{"compound": "As(C₄H₂O₆)(OH)₃²⁻ ion in water solution", "system": "octahedral, singlet, ligand bound by 2 alcohol O and 1 carboxyl O; ligand, in any protonation state: L-tartrate", "method": "B3LYP-D4/C-PCM with no outer waters", "shortest bond length from As to the ligand's alcohol O [Å]": 1.866, "longest bond length from As to the ligand's alcohol O [Å]": 1.873, "As–O(carboxyl) distance [Å]": 2.110, "shortest As–OH bond length [Å]": 1.796, "As–OH bond length (max) [Å]": 1.809}